DFT results

formula, space group, method, result
C7H6N4S, P-1, HSE06+D3(BJ), calculated bandgap 2.88 eV
Pt2RhCo4Ni, P4/mmm, rVV10, formation energy per atom -0.01 eV/atom